Simulation summary

DD-PBE0 on HSE06 geometries predicts that a vacancy of B next to interstitial H in BN (F-43m) (charge 0, spin 1, about C3v symmetry, nucleus: B with 4 N at 1.53 to 1.58 Å, 1.53 Å from the atom with the most spin, mean of 6 alike) has an a_iso(¹¹B) of -6.98 MHz, a ¹¹B anisotropic hyperfine constant b (A∥ = a + 2b) of 1.39 MHz, an e²qQ/h for ¹¹B of -0.32 MHz and a Voronoi atomic spin population ρ of -0.002 electrons.